Calculated properties

According to r2SCAN+rVV10, MgCaPN₃ (space group Cm, #8) (1 + 1 superlattice) (remark: doubtful: it includes the strain energy of another functional's geometry) has a formation energy of -1.20 eV per atom.

At the HSE06 level, HfZnO₃ (space group R3c, #161) shows a formation energy of -2.81 eV per atom.